DFT results

Q: What does DFT-PBEsol give for Ta3NbV2N6 in P321 (biaxially strained by -0.8% in the (0001) plane) (remark: doubtful)?
A: The average DOS within approximately ±0.4 eV of the Fermi level is 0.210 states/eV per atom.

Task: estimate the DFT (LDA) result for NbSeTe in P3m1 (biaxially strained by -3.6% in the (0001) plane).
Answer: average DOS within approximately ±0.4 eV of the Fermi level 0.825 states/eV per atom

Q: What does PW91 give for NbNi9Ga2 in P4/mmm (biaxially strained by -1% in the (001) plane) (remark: doubtful: the average over energy may be far from the value at the Fermi level itself, and can even change the other way)?
A: The average DOS within approximately ±0.4 eV of the Fermi level is 0.536 states/eV per atom.

Q: What does r2SCAN+rVV10 give for WTaS4 in Pm (keeping the WReS4 lattice)?
A: The average DOS within approximately ±0.4 eV of the Fermi level is 0.406 states/eV per atom.

Task: estimate the DFT-PBEsol result for Co2Ni3Si10 in I4/mmm.
Answer: average DOS within approximately ±0.4 eV of the Fermi level 0.177 states/eV per atom

Task: estimate the DFT (r2SCAN) result for ZrCo6Ge3Si3 in P-6m2 (biaxially strained by +0.8% in the (0001) plane) (remark: doubtful: the average over energy may be far from the value at the Fermi level itself, and can even change the other way).
Answer: average DOS within approximately ±0.4 eV of the Fermi level 0.555 states/eV per atom

Task: estimate the WC result for PdNi3GeSi in Pmma.
Answer: average DOS within approximately ±0.4 eV of the Fermi level 0.578 states/eV per atom

Task: estimate the DFT (LDA) result for Sn2Si6C5Ge3 in P3m1 ([1-100], [0001] shear strain component = +4.5%).
Answer: average DOS within approximately ±0.4 eV of the Fermi level 0.171 states/eV per atom